At the DFT (r2SCAN) level, Er₂NiS [R-3m, no. 166] shows a modulus of rigidity (G) of 36 GPa and a tensile modulus of 95 GPa.